CsAuSe$_2$ (space group #127) by MACE-MPA-0 (machine-learned potential) => elastic constant C11 16.89 GPa, elastic constant C12 16.61 GPa, elastic constant C13 9.16 GPa, elastic constant C33 81.93 GPa, elastic constant C44 6.22 GPa, highest zone-centre vibration of the computed cell 214.2 cm⁻¹